α-cristobalite SiO2(101) with 4.9 single silanols per nm², etch step (*CH2)SiF2(CH3) + HF(g) → *CH3 + SiF3(CH3)(g) (HF breaking the last Si-C back bond), 1.63 nm² cell | HSE06-D3(BJ)//r2SCAN+rVV10 with a CCSD(T) cluster correction (remark: not checked against measurements) | adsorption energy before reaction (negative if bound) -0.59 eV | reaction energy (from the separated reactants to the separated products) -1.14 eV | reaction energy (from the separated reactants to the adsorbed products, before desorption) -1.51 eV | desorption energy of the gaseous product 0.37 eV
(111) surface of silicon with one F atop every top-layer Si atom, etch step (*Si)3SiF + HF(g) → (*Si)2SiF2 + *SiH (HF breaking the Si-Si back bond), 1.15 nm² cell | r2SCAN+rVV10 (remark: not checked against measurements) | adsorption energy before reaction (negative if bound) -0.17 eV | reaction energy (from the separated reactants to the product) -0.58 eV
clean (010) facet of β-Ga2O3, ligand transfer O* + CCl4 → O-CCl3* + Cl*, which hands Cl to a top Ga atom (originally bonded to 3 O), 1.37 nm² cell | RPBE//r2SCAN+rVV10 (remark: not checked against measurements; the surface is metastable, as it has a lower form) | adsorption energy before reaction (negative if bound) 0.27 eV | reaction energy (from the separated reactants to the product) -2.12 eV
SnF4 (001) surface, ligand transfer F* + SiCl4 → Cl* + SiFCl3, which hands Cl to a top Sn atom (originally bonded to 6 F), 1.65 nm² cell | rev-vdW-DF2//r2SCAN+rVV10 (remark: not checked against measurements) | adsorption energy before reaction (negative if bound) -0.23 eV | reaction energy (from the separated reactants to the separated products) -0.81 eV | reaction energy (from the separated reactants to the adsorbed products, before desorption) -1.11 eV | desorption energy of the gaseous product 0.30 eV